## TiCs2S3 in Cmcm, #63
r2SCAN results
ΔEf: -1.64 eV/atom

## Zn8TeO15 in R3, #146
r²SCANh results
ΔEf: -0.73 eV/atom

## InBi7Ag8K8Cl40 in P-1, #2
HSEsol results
ΔEf: -1.22 eV/atom

## BiNi2Sb in P-6m2, #187, treated as non-magnetic
r²SCAN+rVV10 results
ΔEf: -0.13 eV/atom

## Sb2O9S2 in P4_12_12, #92
PBEsol results
ΔEf: -1.40 eV/atom

## calcium hydroxide chloride (Ca(OH)Cl) in P6_3mc, #186
r²SCAN+rVV10 results
ΔEf: -2.40 eV/atom

## silver bismuth tungstate (AgBiW2O8) in C2/m, #12
r2SCAN results
ΔEf: -1.89 eV/atom

## BiTi3 in Cmcm, #63, treated as non-magnetic
r2SCAN results
ΔEf: -0.14 eV/atom